DFT results

Q: What does HSE06 give for Co on Si's site near the interface of pseudomorphic Si0.75Ge0.25 on Si(001) (2.1 Å into the Si0.75Ge0.25 from interface 1, site bonded to 4 Si) (remark: one site in one model)?
A: The M_tot (spin) for charge state -1 is 2 μ_B, the distance from the Co atom to its nearest bonded neighbor, Si, in the -1 charge state is 2.307 Å, the q_IAO(Co), charge state -1 is 0.68 e and the peak single-atom spin from Hirshfeld population analysis, on Co, in the -1 charge state is 1.96 μ_B.

Task: estimate the HSE06 result for a regular Ge-Ge bond with 2 added H atoms near the GeO2/Ge(001) interface (depth in Ge = 1.1 Å, relative to interface 1) (remark: one site in one model; the passivant doesn't stay bonded at the defect; its depth differs with its charge).
Answer: M_tot (spin) for charge state +2 0.00 μ_B